First-principles data

Calculations on Ag₂Br₆Pd (C2/m, #12) with HSEsol yield an average volume per atom of 28.6 A^3/atom.
Calculations on MnNaTe₂ (I2₁2₁2₁, #24) with r2SCAN yield an average volume per atom of 31.8 A^3/atom.